* Ca3Y2LuRh6 (No. 65): GGA-PBEsol longitudinal sound speed in the polycrystalline material 4.323 km/s, transverse elastic wave velocity in the polycrystal 2.262 km/s, θD from the mean sound velocity 282.0 K
* Mg2ZnCdTe4 (No. 6): GGA-PBEsol longitudinal sound speed in the polycrystalline material 3.510 km/s, transverse elastic wave velocity in the polycrystal 1.709 km/s, θD from the mean sound velocity 179.8 K
* ScAlGa (No. 63): GGA-PBEsol longitudinal sound speed in the polycrystalline material 6.085 km/s, transverse elastic wave velocity in the polycrystal 3.550 km/s, θD from the mean sound velocity 448.8 K
* CaY2Pt2Au (I4mm): GGA-PBEsol longitudinal sound speed in the polycrystalline material 3.607 km/s, transverse elastic wave velocity in the polycrystal 1.853 km/s, θD from the mean sound velocity 222.9 K